Computed values

1. Au₂ScZn₂Zr [P-3m1, #164]: r2SCAN meta-GGA absorption of a small sphere in water (400 to 700 nm) 18 μm²/μm³, absorption of a small sphere in water (700 to 1350 nm) 6.3 μm²/μm³
2. MgTi2Co3 [P4/mmm]: r2SCAN meta-GGA absorption of a small sphere in water (400 to 700 nm) 9.3 μm²/μm³, absorption of a small sphere in water (700 to 1350 nm) 5.7 μm²/μm³
3. Al₃Fe₅ [Im-3m, #229]: r2SCAN meta-GGA absorption of a small sphere in water (400 to 700 nm) 19 μm²/μm³, absorption of a small sphere in water (700 to 1350 nm) 6.8 μm²/μm³
4. Mg₅Rh₆Sn [Cmmm, #65]: r2SCAN meta-GGA absorption of a small sphere in water (400 to 700 nm) 22 μm²/μm³, absorption of a small sphere in water (700 to 1350 nm) 7.1 μm²/μm³
5. CaPd₂Sb [R-3m, #166]: r2SCAN meta-GGA absorption of a small sphere in water (400 to 700 nm) 30 μm²/μm³, absorption of a small sphere in water (700 to 1350 nm) 5.8 μm²/μm³
6. Cu₇Sc₃Zn₂ [R-3m, #166]: r2SCAN meta-GGA absorption of a small sphere in water (400 to 700 nm) 25 μm²/μm³, absorption of a small sphere in water (700 to 1350 nm) 4.4 μm²/μm³
7. Au₁₀In₂Sr [Fmmm, #69]: r2SCAN meta-GGA absorption of a small sphere in water (400 to 700 nm) 24 μm²/μm³, absorption of a small sphere in water (700 to 1350 nm) 2.8 μm²/μm³
8. CaScTiIr2 [I-4m2]: r2SCAN meta-GGA absorption of a small sphere in water (400 to 700 nm) 14 μm²/μm³, absorption of a small sphere in water (700 to 1350 nm) 6.3 μm²/μm³
9. Ag₂RhZr [I4/mmm, #139]: r2SCAN meta-GGA absorption of a small sphere in water (400 to 700 nm) 7.0 μm²/μm³, absorption of a small sphere in water (700 to 1350 nm) 4.0 μm²/μm³
10. Ga₆La₂Ni [Fm-3m, #225]: r2SCAN meta-GGA absorption of a small sphere in water (400 to 700 nm) 12 μm²/μm³, absorption of a small sphere in water (700 to 1350 nm) 4.2 μm²/μm³
11. BaSrSi2 [Amm2]: r2SCAN meta-GGA absorption of a small sphere in water (400 to 700 nm) 12 μm²/μm³, absorption of a small sphere in water (700 to 1350 nm) 5.7 μm²/μm³
12. CaGe₃ [R-3m, #166]: r2SCAN meta-GGA absorption of a small sphere in water (400 to 700 nm) 12 μm²/μm³, absorption of a small sphere in water (700 to 1350 nm) 2.8 μm²/μm³
13. NbPd₁₂Sc₃ [P4/mmm, #123]: r2SCAN meta-GGA absorption of a small sphere in water (400 to 700 nm) 8.1 μm²/μm³, absorption of a small sphere in water (700 to 1350 nm) 2.4 μm²/μm³
14. AsBaNi [P2₁3, #198]: r2SCAN meta-GGA absorption of a small sphere in water (400 to 700 nm) 21 μm²/μm³, absorption of a small sphere in water (700 to 1350 nm) 5.9 μm²/μm³
15. Co₂Hf₂Y [I4/mmm, #139]: r2SCAN meta-GGA absorption of a small sphere in water (400 to 700 nm) 13 μm²/μm³, absorption of a small sphere in water (700 to 1350 nm) 5.1 μm²/μm³
16. PbPd₆Sc [P4/mmm, #123]: r2SCAN meta-GGA absorption of a small sphere in water (400 to 700 nm) 11 μm²/μm³, absorption of a small sphere in water (700 to 1350 nm) 3.5 μm²/μm³
17. TbRu2Ge2 [I4/mmm]: r2SCAN meta-GGA absorption of a small sphere in water (400 to 700 nm) 17 μm²/μm³, absorption of a small sphere in water (700 to 1350 nm) 8.1 μm²/μm³
18. IrSn₂Sr₂ [C2/m, #12]: r2SCAN meta-GGA absorption of a small sphere in water (400 to 700 nm) 21 μm²/μm³, absorption of a small sphere in water (700 to 1350 nm) 8.6 μm²/μm³
19. ZrAuZn [P-6m2]: r2SCAN meta-GGA absorption of a small sphere in water (400 to 700 nm) 15 μm²/μm³, absorption of a small sphere in water (700 to 1350 nm) 4.8 μm²/μm³
20. CoEuOS [P6₃mc, #186]: r2SCAN meta-GGA absorption of a small sphere in water (400 to 700 nm) 8.2 μm²/μm³, absorption of a small sphere in water (700 to 1350 nm) 13 μm²/μm³
21. B₂IrV₂ [Pnnm, #58]: r2SCAN meta-GGA absorption of a small sphere in water (400 to 700 nm) 12 μm²/μm³, absorption of a small sphere in water (700 to 1350 nm) 3.8 μm²/μm³
22. Y₂Zn [I4/mmm, #139]: r2SCAN meta-GGA absorption of a small sphere in water (400 to 700 nm) 20 μm²/μm³, absorption of a small sphere in water (700 to 1350 nm) 6.3 μm²/μm³
23. Al₆AuCuLa₂ [P4mm, #99]: r2SCAN meta-GGA absorption of a small sphere in water (400 to 700 nm) 13 μm²/μm³, absorption of a small sphere in water (700 to 1350 nm) 4.5 μm²/μm³
24. In₂La₂Mg₁₅ [R-3m, #166]: r2SCAN meta-GGA absorption of a small sphere in water (400 to 700 nm) 11 μm²/μm³, absorption of a small sphere in water (700 to 1350 nm) 2.6 μm²/μm³
25. Pd14ZnAl [P4/mmm]: r2SCAN meta-GGA absorption of a small sphere in water (400 to 700 nm) 17 μm²/μm³, absorption of a small sphere in water (700 to 1350 nm) 3.3 μm²/μm³
26. AgGaSr [P-6m2, #187]: r2SCAN meta-GGA absorption of a small sphere in water (400 to 700 nm) 46 μm²/μm³, absorption of a small sphere in water (700 to 1350 nm) 7.3 μm²/μm³
27. ScZn₄Zr [Immm, #71]: r2SCAN meta-GGA absorption of a small sphere in water (400 to 700 nm) 21 μm²/μm³, absorption of a small sphere in water (700 to 1350 nm) 6.6 μm²/μm³
28. C₂S₃SeY₆ [C2/m, #12]: r2SCAN meta-GGA absorption of a small sphere in water (400 to 700 nm) 13 μm²/μm³, absorption of a small sphere in water (700 to 1350 nm) 18 μm²/μm³
29. Al₃Ba [P6₃/mmc, #194]: r2SCAN meta-GGA absorption of a small sphere in water (400 to 700 nm) 13 μm²/μm³, absorption of a small sphere in water (700 to 1350 nm) 5.0 μm²/μm³
30. PtTaV₂ [P4₂/mmc, #131]: r2SCAN meta-GGA absorption of a small sphere in water (400 to 700 nm) 11 μm²/μm³, absorption of a small sphere in water (700 to 1350 nm) 3.0 μm²/μm³
31. SrAg2Zn2 [P4/nmm]: r2SCAN meta-GGA absorption of a small sphere in water (400 to 700 nm) 20 μm²/μm³, absorption of a small sphere in water (700 to 1350 nm) 3.2 μm²/μm³
32. Au₅Bi₂Ge [Cm, #8]: r2SCAN meta-GGA absorption of a small sphere in water (400 to 700 nm) 12 μm²/μm³, absorption of a small sphere in water (700 to 1350 nm) 3.4 μm²/μm³